Simulation summary

Crystal  Space group  Case  Functional  Remark  Surface energy [J/m2]
Y3N2  R-3m  (11-20) surface, 5.2 Å film  GAM  doubtful: it includes the strain energy of another functional's geometry  1.41
GdFeO3-type BiRhO3  -  (001) slab, slab thickness = 10.6 Å  DFT (r2SCAN)  -  1.09
Ca2Ni  Pnma, #62  (010) slab, slab thickness = 9.9 Å  OFR2  doubtful: it includes the strain energy of another functional's geometry  0.80
Sc3GeS2  P-3m1, #164  (11-20) slab, slab thickness = 3.7 Å  hybrid DFT (HSE06)  doubtful: it includes the strain energy of another functional's geometry  1.11
Ni5Ge  Cmmm, #65  (010) slab, slab thickness = 20.7 Å  hybrid DFT (HSE06)  doubtful: it includes the strain energy of another functional's geometry  2.03
Fe2P2O7  P21/c  (010) surface, 14.7 Å film  hybrid DFT (HSE06)  -  0.56
Ni4Zn  R-3m, #166  (10-11) slab, slab thickness = 6.5 Å  DFT (r2SCAN)  -  2.09
Ti4AlC2S  P-6m2, #187  (11-20) slab, slab thickness = 7.8 Å  HISS  doubtful: it includes the strain energy of another functional's geometry  2.56
MgNi2Sb  Fm-3m  (110) surface, 10.8 Å film  hybrid DFT (HSE06)  doubtful: it includes the strain energy of another functional's geometry  0.94
VW2Cr3  P4/mmm, #123  (101) slab, slab thickness = 11.2 Å  MACE-MPA-0 (machine-learned potential)  -  3.58
V4NiGa  Cmmm, #65  (100) slab, slab thickness = 5.9 Å  DFT (PBEsol)  -  2.57
Pd8As2P  C2/m, #12  (100) slab, slab thickness = 6.7 Å  DFT (PBEsol)  -  1.28
MnIr4  I4/m  (001) surface, 3.8 Å film  PET-OMat-S (machine-learned potential)  not the ground state  2.70
CrIr2Rh  Ama2, #40  (100) slab, slab thickness = 8.5 Å  DFT-LDA  doubtful: it includes the strain energy of another functional's geometry  3.04
Ba2TaS2Se2  I4/mmm, #139  (100) slab, slab thickness = 11.9 Å  r²SCAN+rVV10  -  0.71
orthorhombic magnesium tin nitride  -  (100) slab, slab thickness = 8.9 Å  HISS  doubtful: it includes the strain energy of another functional's geometry  1.88
MgSc4PtCu2  R-3m, #166  (10-10) slab, slab thickness = 5.4 Å  PET-OMat-S (machine-learned potential)  -  1.20
Co2Ag  P-3m1, #164  (10-10) slab, slab thickness = 9.1 Å  hybrid DFT (HSE06)  doubtful: it includes the strain energy of another functional's geometry  1.12
TiCo6Al5  Cmmm, #65  (010) slab, slab thickness = 6.0 Å  HSE12  doubtful: it includes the strain energy of another functional's geometry  2.34
TiWO3  C2/m, #12  (100) slab, slab thickness = 5.2 Å  DFT (r2SCAN)  -  1.35
Ru2PtAg  R3m  (11-20) surface, 8.1 Å film  DFT (PBEsol)  -  2.44
NiAs-type cobaltous sulfide  -  (10-10) slab, slab thickness = 5.7 Å  MS-PBEl  doubtful: it includes the strain energy of another functional's geometry  0.53
IrIn2  Fm-3m, #225  (110) slab, slab thickness = 6.7 Å  hybrid DFT (HSE06)  doubtful: it includes the strain energy of another functional's geometry  1.08
BaRh2In  R-3m  (11-20) surface, 9.2 Å film  r²SCAN+SOC  doubtful: it includes the strain energy of another functional's geometry  0.99
Ca2Zn3Ge  Pmc21, #26  (110) slab, slab thickness = 7.6 Å  DFT (PBEsol)  -  1.21
YbIn3  Pm-3m  (111) surface, 7.9 Å film  r²SCAN+SOC  -  0.77
TaSn2  P6422, #181  (0001) slab, slab thickness = 14.8 Å  DFT (r2SCAN)  -  1.28
Zr2VSi2  P4/mbm, #127  (100) slab, slab thickness = 6.6 Å  MACE-MPA-0 (machine-learned potential)  -  2.35
RuNiCuAl2  I4mm  (100) surface, 4.4 Å film  DFT (r2SCAN)  -  2.55
Hf2Pt2InSb  I-42d, #122  (110) slab, slab thickness = 6.7 Å  hybrid DFT (HSE06)  doubtful: it includes the strain energy of another functional's geometry  1.92
MgZn2N2  P-3m1  (11-20) surface, 6.6 Å film  r²SCAN+D3(BJ)  -  1.72
Sc4AsTe4  C2/m, #12  (010) slab, slab thickness = 8.0 Å  PET-OMat-S (machine-learned potential)  -  0.69